Computed values

At the ωB97M-V//ωB97X-D3(BJ) level, gas-phase elimination of an atomic oxygen anion from MnOCl⁻ to leave MnCl (remark: not checked against measurements) shows a reaction energy for dissociation at 0 K of 5.17 eV.